polar orthorhombic (Pca21) ZrO2 with Al on 12.5% of the cation sites and compensating vacancies on 3.12% of the O sites, stress-free, one quasi-random Zr28Al4O62 cell, uniform polarization reversal with oxygen crossing the cation planes, through Pbcm by r²SCAN+rVV10 (remark: the polar phase is strongly distorted) → mean travel of the anions relative to the cations 0.858 Å, effective charge of an anion over its travel -2.01 e